- Ca₂Al₄SnGe (space group Cmmm, #65): PET-OMAD-S (machine-learned potential) bulk elastic modulus 55 GPa
- ZrCd6 (space group Fm-3m): LDA DOS within ~0.4 eV of E_F 0.858 states/eV per atom
- Mo₄Ir₂PtAg (space group Pmm2, #25): GGA-PBEsol computed electronic band gap 0.00 eV
- BaAu2AlGa (space group Pmm2), 1 + 1 superlattice: r²SCAN formation energy from the elements -0.64 eV/atom
- Mn₂CoRhZn₄ (space group P4/mmm, #123), (1,1) superlattice: r²SCAN net spin moment 1.19 μB/atom
- Y3AsTe2 (space group P-3m1): GGA-PBEsol V/N 26.7 A^3/atom
- TaNbB₄ (space group P6/mmm, #191), (2,2) superlattice: PET-OMAD-S (machine-learned potential) formation energy from the elements -0.75 eV/atom
- LaPdAlGa (space group C2/m, #12), (2,2) superlattice: r²SCAN volumetric mass density 6.579 g/cm^3, average nearest-neighbour interatomic distance 2.701 angstrom, cell length a 17.99 angstrom, unit-cell parameter b 4.422 angstrom, c lattice constant 8.680 angstrom, interaxial angle β in the conventional cell 90.11 deg
- PtCu₃ (space group R-3m, #166): WC DOS within ~0.4 eV of E_F 0.339 states/eV per atom
- Sc₄As₂BiSb (space group R-3m, #166), (2,2) superlattice: r²SCAN DOS within ~0.4 eV of E_F 0.196 states/eV per atom
- MgPbP₂ (space group I-42d, #122): r²SCAN V/N 26.4 A^3/atom
- LaAgCdP₂ (space group P3m1, #156): BEEF-vdW formation energy from the elements -0.70 eV/atom
- HfTiGe₂O₈ (space group I-4, #82), (1,1) superlattice: r²SCAN volumetric mass density 7.000 g/cm^3, average nearest-neighbour interatomic distance 1.823 angstrom, cell length a 4.779 angstrom, c lattice constant 10.38 angstrom, mean separation ⟨d⟩ between hafnium and its 8 closest neighbors 2.171 angstrom, mean separation ⟨d⟩ between titanium and its 8 closest neighbors 2.120 angstrom
- ZrSnO4 (space group P-421m), 2 + 2 superlattice: r²SCAN CBM effective mass 0.73 m0
- HfTiTe₄ (space group P2/m, #10): vdW-DF-C09 computed electronic band gap 0.00 eV
- MgY₃Al₂ (space group P4/mmm, #123): HSE V/N 24.6 A^3/atom
- Al₂SbAs (space group Cmmm, #65), (1,1) superlattice: r2SCAN+D4 lowest photon energy hν with α ≥ 10 μm⁻¹ 2.784 eV, R(589 nm) 30.54 %, index of refraction at 589 nm 3.469, extinction coefficient at 589 nm 0.068, index of refraction at 193 nm 1.171, extinction coefficient at 193 nm 2.613
- TaCoIr (space group Pmmm, #47), (1,1) superlattice: PET-OMat-S (machine-learned potential) bulk elastic modulus 254 GPa
- Sr₃Pb₃Sn₂O₂ (space group R-3m, #166), (1,1) superlattice: HISS DOS within ~0.4 eV of E_F 0.203 states/eV per atom, G_VRH 29.44 GPa, modulus of elasticity (Hill average) 74.52 GPa, Poisson's ratio (Hill) 0.266, v_L (polycrystal) 3.551 km s⁻¹, isotropic aggregate V_S 2.006 km s⁻¹
- CaCuAuSn₂ (space group P2/m, #10), (1,1) superlattice: r2SCAN+D3(BJ) computed electronic band gap 0.00 eV
- BaSrMg₂O₈ (space group C2, #5), (2,2) superlattice: LDA (remark: doubtful: it includes the strain energy of another functional's geometry) formation energy from the elements -2.09 eV/atom
- CaSn2S3 (space group P-3m1): GGA-PBEsol elastic stiffness coefficient c33 94.12 GPa, elastic stiffness coefficient c44 49.74 GPa, highest Gamma-point phonon wavenumber of the calculated cell 254.7 1/cm, Poisson's ratio (Hill) 0.269, v_L (polycrystal) 4.930 km s⁻¹, isotropic aggregate V_S 2.773 km s⁻¹
- B2 PdCu (space group Pm-3m): GGA-PBEsol DOS within ~0.4 eV of E_F 1.157 states/eV per atom
- orthorhombic NiGe (space group Pnma, #62): vdW-DF computed electronic band gap 0.00 eV